Calculated properties

formula & system & method & remark & result \\
\hline
missing nitrogen atom with 2 added hydrogen atoms near the Si(001)/Si$_3$N$_4$ interface & distance from interface 1 into the amorphous Si$_3$N$_4$: 2.1 Å & r2SCAN & one site in one model; one charge is only metastable; the passivant doesn't stay bonded at the defect; the same calculation in HSE06 missed its lab check & thermodynamic transition level ε(+2/+1) relative to the Si valence band maximum -1.05 eV \\
O vacancy with added 2 H near the interface of La-doped HfO2/SiO2 on Si(001) & 0.2 Å into a-HfO$_2$ from interface 2 (first SiO$_2$-HfO$_2$ interface) & TASK & one site in one model; the same calculation in HSE06 missed its lab check & thermodynamic transition level ε(+2/0) relative to the Si valence band maximum 0.50 eV \\
near-interfacial V_Si center in a Si$_2$N$_2$O-on-Si(001) stack & 0.9 Å into the Si from interface 2, at a site bonded to 1 N + 1 O + 2 Si & HISS & one site in one model; one charge is only metastable; includes a wider rearrangement of the stack; the carrier is trapped on other atoms nearby; the same calculation in HSE06 missed its lab check & thermodynamic transition level ε(-1/-2) relative to the Si valence band maximum 1.73 eV \\
an O vacancy with added OH near the interface of SiO2 on Si(001) (model 2) & 0.8 Å into the Si from interface 1 & TASK & one site in one model; a lower structure may be missing; the same calculation in HSE06 missed its lab check & thermodynamic transition level ε(+1/-1) relative to the Si valence band maximum 0.74 eV \\
N on Si's site with added H near the interface of HfO2 on Si(001) & 1.8 Å into the Si from interface 1, the upper (001) face of Si against HfO2 & HSE06 & one site in one model; a metastable level; the passivant doesn't stay bonded at the defect; includes a wider rearrangement of the stack; this method missed its lab check & thermodynamic transition level ε(+2/+1) relative to the Si valence band maximum 0.02 eV \\
interstitial F near the interface of Si4O5N2 on Si(001) & 0.6 Å into the amorphous Si4O5N2 from interface 2, bonded to 1 Si at charge +1, bonded to 1 Si at charge -1 & HSE06 & one site in one model; includes a wider rearrangement of the stack; its rebonding leaves an atom further out short of a bond; this method missed its lab check & thermodynamic transition level ε(+1/0) relative to the Si valence band maximum 0.68 eV; distance of the (+1/0) trap level below E$_C$ of Si 0.45 eV; E(+1/0) − E$_V$, with E$_V$ of amorphous Si$_4$O$_5$N$_2$ 2.91 eV; depth of the (+1/0) defect level below the conduction band edge of amorphous Si$_4$O$_5$N$_2$ 3.09 eV \\
O vacancy near the interface of Hf$_{0.5}$Zr$_{0.5}$O$_2$/SiO$_2$ on the (001) surface of Si & in Hf$_{0.5}$Zr$_{0.5}$O$_2$ (amorphous), distance 1.7 Å to the first SiO$_2$–Hf$_{0.5}$Zr$_{0.5}$O$_2$ boundary, interface 2, site with 3-fold hafnium coordination & HISS & one site in one model; a metastable level in HSE06; the same calculation in HSE06 missed its lab check & thermodynamic transition level ε(+1/0) relative to the Si valence band maximum 0.82 eV \\